DFT results

Calculations on the reaction MoH2Cp2* → MoH2(cyclo[CCHCHCHCH])(Cp)* + H* on Mo(110) precovered with 11.4 NH per nm² (1.75 nm² cell) with RPBE//rev-vdW-DF2 (remark: the layer rearranges into a higher form than its reference, and a lower one may exist; the barrier may be too low, as DFT didn't follow the whole path; it binds differently on the clean surface) yield a transition-state energy relative to that on the clean surface, both referenced to the gas phase of 4.56 eV.

Calculations on the dissociation of adsorbed CH3CH2OH into adsorbed CH3CHOH and H on Ru(0001) at an EtCp precoverage of 1.9 nm⁻² (1.59 nm² cell) with rev-vdW-DF2 (remark: this method missed its lab check on clean surfaces' barriers; it binds differently on the clean surface; the clean surface's cell may differ in width) yield a transition-state energy relative to that on the clean surface, both referenced to the gas phase of 0.53 eV.